[WC] tetragonal YTiGe (P4/nmm): ΔEf = -0.76 eV per atom
[HSE06 hybrid DFT] rhombohedral ordered Al0.2Ga0.8P0.8Sb0.2 (R3m): computed Eg = 0.60 eV